DFT results

At the MACE-MPA-0 (machine-learned potential) level, a neutral missing O atom (4-fold site) in Hf₃O₈Ti in No. 215 (24-atom simulation cell, with respect to the elemental phases) shows an E_f of 5.2 eV.
At the DFT (LDA) level, a neutral single vacancy (site 1 of 2) in graphite (carbon) in No. 194 (36-atom simulation cell, with respect to the elemental phases) (remark: doubtful: it includes the strain energy of another functional's geometry) shows an E_f of 8.2 eV.
According to PET-MAD-S 1.6 (machine-learned potential), a neutral Cu interstitial in α-copper indium selenide (32-atom simulation cell, with respect to the elemental phases) has an E_f of 1.4 eV.
According to DFT (r2SCAN), a neutral missing Cd atom in cubic perovskite rubidium trifluorocadmate (40-atom simulation cell, with respect to the elemental phases) has an E_f of 7.8 eV.
According to RPBE, a neutral Cu interstitial in CaSbAsO6 in P312 (27-atom cell, from the pure elements) (remark: doubtful: it includes the strain energy of another functional's geometry) has an E_f of 3.8 eV.
At the PET-OMat-S (machine-learned potential) level, a neutral missing P atom (site 1 of 2) in Al₅AsP₄ in No. 8 (30-atom simulation cell, with respect to the elemental phases) shows an E_f of 3.9 eV.
According to DFT (r2SCAN), a neutral Sb-on-Te antisite (next to 3 Sb) in BiSb3Se3Te3 in P1 (30-atom cell, from the pure elements) (remark: doubtful: it includes the strain energy of another functional's geometry) has an E_f of 0.8 eV.
According to DFT (LDA), a neutral missing O atom (site 4 of 8) in GeO₁₆Si₆Sn in No. 5 (24-atom simulation cell, with respect to the elemental phases) (remark: doubtful: it includes the strain energy of another functional's geometry) has an E_f of 3.8 eV.
According to DFT (PBEsol), a neutral missing O atom (next to 1 W) in MoO₆W in No. 99 (32-atom simulation cell, with respect to the elemental phases) has an E_f of 3.4 eV.
According to DFT (PBEsol), a neutral missing Cu atom (site 2 of 4) in Cu₅Mg₃ in No. 21 (32-atom supercell, Mg-rich conditions) has an E_f of 0.7 eV.
At the MACE-MPA-0 (machine-learned potential) level, a neutral missing O atom (next to 1 Cu and 1 La) in CuLaO₄Sr in No. 107 (35-atom simulation cell, with respect to the elemental phases) shows an E_f of 2.2 eV.
According to PET-OMAD-S (machine-learned potential), a neutral S interstitial in lautite (AsCuS) in No. 62 (24-atom simulation cell, with respect to the elemental phases) has an E_f of 1.2 eV.
At the DFT (r2SCAN) level, a neutral missing O atom in spinel MgO₄Rh₂ in No. 227 (28-atom simulation cell, with respect to the elemental phases) shows an E_f of 3.6 eV.
At the DFT (r2SCAN) level, a neutral H interstitial in Os in P63/mmc (under +1.5% of biaxial strain in the (0001) plane, 36-atom cell, from the pure elements) (remark: doubtful: it includes the strain energy of another functional's geometry) shows an E_f of 0.8 eV.
At the PET-OMAD-S (machine-learned potential) level, a neutral missing C atom (site 3 of 5) in C₅GeSi₅Sn in No. 156 (36-atom simulation cell, with respect to the elemental phases) shows an E_f of 2.7 eV.
According to PET-OMat-S (machine-learned potential), a neutral missing Al atom (site 2 of 6) in Al₂AsP in No. 6 (24-atom simulation cell, with respect to the elemental phases) (remark: doubtful: the cell, or its vacuum, may be too small for this result) has an E_f of 3.2 eV.
According to DFT (PBEsol), a neutral missing Al atom in sapphire (aluminium oxide) (40-atom supercell, O-rich conditions) has an E_f of 4.4 eV.
According to DFT (PBE), a neutral Ge-on-Si antisite in Ge2SiN4 in Imma (28-atom cell, from the pure elements) has an E_f of 2.5 eV.
According to MACE-MPA-0 (machine-learned potential), a neutral missing As atom (site 1 of 4) in AlAs₄Ga₄P in No. 1 (30-atom simulation cell, with respect to the elemental phases) has an E_f of 3.1 eV.
At the WC level, a neutral missing F atom in rhombohedral gallium(III) fluoride (32-atom supercell, F-rich conditions) (remark: doubtful: it includes the strain energy of another functional's geometry) shows an E_f of 5.3 eV.
According to DFT (PBEsol), a neutral missing Mn atom in MnO₄V in No. 65 (24-atom simulation cell, with respect to the elemental phases) has an E_f of 4.7 eV.
According to DFT (PBEsol), neutral H in an interstitial position in silver diphosphide in No. 14 (24-atom simulation cell, with respect to the elemental phases) has an E_f of 1.2 eV.
According to MACE-MPA-0 (machine-learned potential), a neutral missing Hf atom in Hf₂NbO₈Zr in No. 38 (24-atom simulation cell, with respect to the elemental phases) has an E_f of 10.6 eV.
According to PET-MAD-S 1.6 (machine-learned potential), a neutral Au vacancy in L12 Cu3Au in Pm-3m (32-atom cell, Cu-rich) has an E_f of 1.7 eV.
According to optB88-vdW, a neutral missing Ti atom in Pt₂Se₆Ti in No. 164 (36-atom simulation cell, with respect to the elemental phases) (remark: doubtful: it includes the strain energy of another functional's geometry) has an E_f of 4.5 eV.
According to DFT (PBE), a neutral missing Bi atom (next to 3 Se and 3 Te) in a sheet of Bi₂GeSe₂Te₂ (28-atom simulation cell, with respect to the elemental phases) has an E_f of 1.4 eV.
At the PBE+D2 level, a neutral missing Mg atom in CdMgO₄Zn₂ in No. 156 (32-atom simulation cell, with respect to the elemental phases) (remark: doubtful: it includes the strain energy of another functional's geometry) shows an E_f of 8.3 eV.
At the PET-MAD-S 1.6 (machine-learned potential) level, a neutral missing Ti atom (site 1 of 2) in CN₂Ti₃ in No. 12 (30-atom simulation cell, with respect to the elemental phases) shows an E_f of 5.2 eV.
According to DFT (PBEsol), a neutral missing O atom (site 2 of 3) in MgNbO₆Ta in No. 102 (36-atom simulation cell, with respect to the elemental phases) has an E_f of 6.3 eV.
At the DFT (LDA) level, neutral antisite Se on the S sublattice in GaIn₃SSe₃ in No. 156 (32-atom simulation cell, with respect to the elemental phases) (remark: doubtful: it includes the strain energy of another functional's geometry) shows an E_f of 0.2 eV.
At the DFT (PBEsol) level, a neutral missing Y atom in AlB2-type yttrium diboride (24-atom supercell, Y-rich conditions) shows an E_f of 5.0 eV.
At the DFT (LDA) level, neutral antisite W on the Mo sublattice (site 2 of 2) in MoS₃TeW in No. 156 (48-atom simulation cell, with respect to the elemental phases) (remark: doubtful: it includes the strain energy of another functional's geometry) shows an E_f of 0.2 eV.